r²SCAN+rVV10 run on Ni_4 on hydroxylated m-HfO2(-111) (2.3 terminal and 2.3 bridging OH groups per nm²), most favorable lying-down configuration finished: shortest Ni-Ni distance in the cluster = 2.24 angstrom, shortest distance to a surface O atom = 1.93 angstrom, Q_Bader of the cluster = 0.33 e, net spin magnetization of the cluster by Hirshfeld partitioning = 4.1 Bohr magnetons, adhesion energy relative to the free cluster frozen in its supported geometry (positive = bound) = 5.91 eV